{"compound": "Rb12Cu4ZnNb6Te24", "space_group": "C2, monoclinic", "method": "r2SCAN+rVV10", "shear modulus of elasticity [GPa]": 6, "Young's modulus of elasticity [GPa]": 16}
{"compound": "InAl7N8", "space_group": "Cm, monoclinic", "method": "HSE06", "computed E_gap [eV]": 4.53}
{"compound": "LiCa2Si3", "space_group": "Fmmm, orthorhombic", "system": "(111)-oriented surface", "method": "r2SCAN", "non-dissociative NH3 adsorption energy with the r2SCAN functional [eV]": -0.91}
{"compound": "Ag3Si4H4I3", "space_group": "P-1, triclinic", "method": "r2SCAN", "net magnetic moment μ [μ_B/atom]": 0.00}
{"compound": "Ni3Ga2Al", "space_group": "P-6m2, hexagonal", "system": "(10-10)-oriented surface", "method": "RPA, on RPBE's structures", "RPA adsorption energy of CO [eV]": -1.58}
{"compound": "Os2GeSi", "space_group": "P21, monoclinic", "system": "(111)-oriented surface", "method": "r2SCAN", "remark": "may be polar", "surface formation energy [J m-2]": 2.15}
{"compound": "Mg2SeF2", "space_group": "I41/amd", "method": "HSE06", "average volume per atom [A^3/atom]": 18.1}
{"compound": "SiAsH", "space_group": "P3m1", "method": "r2SCAN", "optical dielectric constant calculated with r2SCAN": 5.99}
{"compound": "BaRuSi", "space_group": "P4/nmm, tetragonal", "method": "r2SCAN", "shear modulus of elasticity [GPa]": 17, "Young's modulus of elasticity [GPa]": 42}
{"compound": "ilmenite-type NaNbO3", "space_group": "R-3, rhombohedral", "method": "r2SCAN", "self-trapping energy EST for electrons [eV]": 0.74, "energy of the self-trapped electron level below the conduction band edge [eV]": 1.98, "Nb-centered electron polaron level depth [eV]": 1.98}
{"compound": "layered perovskite K2La2Ti3O10", "method": "r2SCAN+U+rVV10", "formation energy from the elements [eV atom⁻¹]": -3.35}
{"compound": "Li2Te2O5", "space_group": "P21/c", "method": "r2SCAN", "net magnetic moment μ [μ_B/atom]": 0.00}